Simulation summary

Compound  Symmetry  Case  Theory  Remark  Result
α-Bi₂Se₃  -  interstitial Ag, dopant-favourable growth limit, μ_Ag − μ_Ag(elemental) = 0 eV  r2SCAN+rVV10 with HSE06 band edges + a hydrogenic model with r2SCAN's band mass  a lower state may be missing; not checked against measurements  E_f(q = 0, EF = E_VBM) 0.56 eV
α-cristobalite SiO₂(101) with 4.9 Q³ silanols/nm²  -  surface O atom (bonded to H and Si, and to Zr of the adsorbate; 0.1 Å above the adsorbate-free surface's top heavy atom) beside the adsorbed product of the step O-Zr(NMe2)3* + O → O-Zr(NMe2)2(NMeCH2)* + OH (earlier: Zr(NMe2)4 binds at O-H and loses NMe2 as HNMe2), coverage = 0.61/nm2  HSE06 ΔSCF on r2SCAN+rVV10 geometries  its lab check passed, but had no case like this; the product may have lower forms  O 1s core-level binding energy (CLBE, from the surface's pre-adsorption vacuum level, aligned to one measured peak) 538.94 eV; O 1s binding energy shift relative to the substrate peak 0.99 eV
transition state 2 of the aqueous Si(NH₂)₂(OH)-NHSiH₃ + H₃PO₄ reaction (Si-N cleavage, silicon nitride cluster model)  -  6 further explicit waters, etchant at 1 mol/L, associative path; at this point: 2 H transfers  ωB97M-V/SMD//B3LYP-D4  -  Si–N(leaving group) Wiberg bond index 0.74; IAO-derived charge of the silicon center 1.76 e; IAO partial charge of the leaving nitrogen atom -1.16 e
O-vacancy–S complex near the interface of HfO₂ on SiO₂ on Si(001)  -  0.1 Å into the amorphous SiO₂ from interface 1, the upper (001) face of silicon against SiO₂  HSE06  one site in one model; includes a wider rearrangement of the stack; not checked against measurements  energy required to remove the S atom to a free neutral atom at fixed defect charge 0 3.71 eV; S detachment energy to a free atom (electron chemical potential at the Si valence band top, positive if bound) 3.71 eV; S detachment energy to a free atom (electron chemical potential at Si midgap, positive if bound) 3.71 eV; energy gained on binding a free sulfur atom when the Fermi level lies at the conduction band minimum of silicon 3.71 eV
Al₃Sc  #221  Sb diffusion by exchange with a vacancy, Al-substitutional, in a pair with V_Al, rich limits at Δμi = 0 or zero vacancy formation energy, whichever is reached first, without other compounds  RPBE on r2SCAN geometries  the same calculation in r2SCAN missed its lab check; diffusion in real samples may be far faster  Q with thermal equilibrium vacancies (Al-rich limit) 1.95 eV; Q with thermal equilibrium vacancies (Sc-rich limit) 1.37 eV
N₂ adsorbed at the bare (110) facet of InP  -  undissociated, 0.68 molecules/nm²  r2SCAN+rVV10  -  deformation energy of the surface 0.00 eV; adsorbate deformation energy 0.00 eV; interaction energy between the distorted adsorbate and distorted surface -0.21 eV; non-local van der Waals contribution to the adsorption energy -0.09 eV; zero-point energy change upon adsorption (ΔZPE) 0.02 eV; top harmonic vibrational wavenumber of the adsorbate 2425 cm-1
reaction Ir(CH2CHCHCH2)(Cp)* → Ir(CH2CHCHCH2)* + (Cp)* on Ir(111) precovered with 5.6 NH per nm²  -  1.61 nm² of surface per periodic cell  rev-vdW-DF2  this method missed its lab check on clean surfaces' barriers; the layer rearranges into a lower form than its reference; the layer has a lower arrangement that the search missed; counts from the reactant's rearranged layer; the top may be too high, as its layer is in a higher form than the reactant's; the search may have missed a lower arrangement of the layer; DFT didn't follow the whole path  transition-state energy relative to the adsorbed reactant 2.32 eV
amorphous 3:1:1 indium-gallium-zinc oxide  -  O atom (bonded to 2 In and 2 Zn at 1.91 to 2.24 Å), defect-free, melt-quenched sample 8  r2SCAN with semicore states  such values missed their lab check; a learned potential made the glass  electric quadrupole coupling constant C_Q of the O-17 nucleus 2.36 MHz
slab model of the orthorhombic Pca21 HfO₂ (100) surface (free-standing, 6 cation layers)  -  polar axis [001], bare (1×2) slab, 1 Be on Hf sites and 1 oxygen vacancy per 51 Å², dopants in the 2nd cation layer  one-shot HSE06 on r2SCAN+rVV10 orbitals and geometries  the same calculation in r2SCAN+rVV10 missed its lab check; the doped film is only metastable with the dopants in the middle; includes a rearrangement of a face with the dopants in the middle  Be segregation energy relative to the film center, negative when favorable -0.788 eV per Be
bare Si(100), with buckled dimers (p(2×2))  -  one impact of a neutral 25 eV Ar atom, incident at 30° from the normal, on a line that passes 0.69 Å from Si at the top and 1.27 Å from Si 1.4 Å below the top, slab at 0 K, depths below the host's highest atom, negative above it  r2SCAN molecular dynamics  one trajectory, not a mean  total kinetic energy of the slab atoms after 1.2 fs 0.00 eV; total kinetic energy of the slab atoms after 7.1 fs 0.00 eV; total kinetic energy of the slab atoms after 13.1 fs 0.02 eV; total kinetic energy of the slab atoms after 19.2 fs 0.27 eV; total kinetic energy of the slab atoms after 26.3 fs 4.56 eV; total kinetic energy of the slab atoms after 37.7 fs 12.81 eV
scission of the Si-N bond of Si(NH₂)₂(OH)-NHSiH₃ (a Si3N4 model cluster) by HF₂⁻ in aqueous solution  -  4 additional explicit H₂O, etchant at 1 mol L⁻¹, associative reaction path  ωB97M-V/C-PCM//B3LYP-D4  this method missed its lab check; in ωB97M-V/SMD it lies below a neighboring minimum, so is no barrier from that side  free energy of the H-transfer transition state TS3 relative to the isolated reactants at 25 °C 38.1 kJ mol⁻¹; Gibbs free energy of the fourth transition state (Si-N bond cleavage) relative to the separated reactants at 25 °C 12.0 kJ mol⁻¹
a single Bi adatom on bare tetragonal W2N(001), of the β-Mo2N type  -  -  rev-vdW-DF2  the surface is metastable, as it has a lower form  adatom–N bond length (shortest) at the lowest-barrier diffusion transition state 2.74 Å; height h at the TS of the most favorable hop, above the top atom of the clean surface 2.17 Å; Bader charge at the saddle point of the lowest-barrier hop -0.08 e; unsigned Hirshfeld spin moment of the adatom in the transition state for the easiest hop 0.00 μ_B
interstitial H near the a-HfO₂/a-In₂O₃ interface  -  z = 4.9 Å into a-In₂O₃ (z = 0 at interface 1), nearest bonded atoms 1 O at q = +1 and 1 In at q = -1  TASK  one site in one model; shallow levels aren't counted  charge state stable throughout the band gap of amorphous In₂O₃ 1 e
CdSe  #186  cleavage along the (10-10) plane, wurtzite phase, interplanar distance 2.50 Å at the cut, each surface terminated by Cd and Se  HSE06 on r2SCAN geometries  not checked against measurements  work of cleavage into two relaxed (1×1) surfaces 0.575 J/m2
reactant complex of the gas-phase oxidative addition Rh(MeCp) + SiHCl3 → RhH(SiCl3)(MeCp)  -  total spin 1  PW6B95-D3(BJ)//ωB97X-D3(BJ)  not checked against measurements  H(298 K) − ΣH(free reactants, 298 K) -76.7 kJ mol⁻¹
near-interfacial oxygen vacancy in the Al₂O₃/GaN(0001) system  -  N-face (000-1) GaN/a-Al₂O₃ interface 2, 1.1 Å into the Al₂O₃  r²SCAN  one site in one model; a nearby site is lower; a lower state of another sort isn't counted; a lower structure may be missing; the same calculation in HSE06 missed its lab check  ε(+2/+1) − E_VBM, GaN 0.66 eV